Calculated properties

| compound | space group | method | formation energy [eV/atom] | experimental value |
|---|---|---|---|---|
| Heusler Pd₂MnAl | Fm3̄m, cubic | r²SCAN | -0.72 | - |
| BaLa2ZnO5 | Pnma | r²SCAN | -3.04 | - |
| tetragonal Ba₂₄VSi₇O₄₀ | I4̄m2, tetragonal | r2SCAN0 | -3.17 | - |
| Sr(NO3)2 | Pa-3 | HSE06 | -1.09 | formation enthalpy -978.2 kJ/mol (298 K) |
| Ga5As3Te3 | Pmm2 | r2SCAN+rVV10 | -0.39 | - |
| defect chalcopyrite CdGa₂Se₄ | - | r²SCAN | -0.75 | - |
| hexagonal Hf₃ZnC₂ | P6₃/mmc, hexagonal | r²SCAN | -0.80 | - |
| SrO2 | Immm | r²SCAN | -2.08 | SrO2 (I4/mmm): formation enthalpy -153.6 kcal/mol (298 K) |
| I-Cu₂WS₄ | - | r2SCAN+rVV10 | -0.52 | - |
| cubic LaThCo₄ | F4̄3m, cubic | PBEsol | -0.15 | - |
| monoclinic Ba₃Ga₃N₅ | C2/c, monoclinic | PBEsol | -0.63 | - |
| trigonal ZrTeS | P3̄m1, trigonal | r2SCAN+rVV10 | -1.39 | - |
| orthorhombic CaPrCrO₄ | Cmc2₁, orthorhombic | r2SCAN+U | -3.14 | - |
| Sr2Ta2O7 | Cmcm | r2SCAN+rVV10 | -3.38 | - |
| cubic CaB₆ | Pm3̄m, cubic | PBEsol | -0.39 | formation enthalpy -28.6 kcal/mol (298 K) |
| cubic Ca₆Ga₇O₁₆ | I4̄3d, cubic | r²SCAN | -2.54 | - |